DFT results

ωB97X-D3(BJ) predicts that the transition state of the gas-phase protolysis MoHCp2(OH) + H2O → MoCp2(OH)2 + H2 (on the singlet surface) has a r_Mo–H (breaking bond) of 1.83 Å, a breaking-bond Mo-H MBO of 0.51, a r_H–O (breaking bond) of 1.28 Å, a breaking-bond H-O MBO of 0.35, an incipient Mo–O bond distance of 2.08 Å and a MBO(Mo···O) for the bond being formed of 0.65.
ωB97X-D3(BJ) gives the gas-phase ligand exchange Mo((CH3)3CN)2(N(CH3)2)2 + SiH(CH3)3 → MoH((CH3)3CN)2(N(CH3)2) + Si(CH3)3(N(CH3)2) an interatomic distance R(Mo-H) of the newly created bond in the first product of 1.72 Å, a BO_Mayer(Mo–H) of the new bond in product 1 of 0.90, a Mo Hirshfeld charge (first product) of 0.65 e, a Si-N bond length in the second product (bond formed by the reaction) of 1.74 Å, a Si–N Mayer bond order in the second product (new bond) of 1.07 and a q_Hirshfeld(Si) in product 2 of 0.41 e.
ωB97X-D3(BJ) gives the transition state of the gas-phase ligand exchange MoH2Cp2 + Al(N(CH3)2)3 → MoH(N(CH3)2)Cp2 + AlH(N(CH3)2)2 (on the singlet surface) a r_Mo–H (breaking bond) of 2.41 Å, a breaking-bond Mo-H MBO of 0.21, a r_Al–N (breaking bond) of 1.87 Å, a breaking-bond Al-N MBO of 0.77, an incipient Mo–N bond distance of 2.89 Å and a MBO(Mo···N) for the bond being formed of 0.23.